Simulation summary

Task: estimate the r²SCAN result for Ag1 O16 Pt7 (No. 2) (remark: the magnetic order is undecided).
Answer: maximum local moment m_max 0.26 μ_B, magnetization 0.04 T, magnitude of the spin polarisation P at the Fermi energy 22 % and energetic preference for ferromagnetism over the lowest-lying alternative ordering -9 meV per magnetic atom

Q: What does r²SCAN give for Gd3 Pt2 Sb1 Y2 (No. 121) (remark: the magnetic order is undecided)?
A: The maximum local moment m_max is 7.19 μ_B, the magnetization is 1.27 T, the magnitude of the spin polarisation P at the Fermi energy is 11 % and the energetic preference for ferromagnetism over the lowest-lying alternative ordering is 4 meV per magnetic atom.